Computed values

formula, space group, case, theory, remark, harmonic mean of the directional hole effective masses [m_e]
LiCr2InF8, I422, -1.2% biaxial strain in the (001) plane, PBE, doubtful, 5.385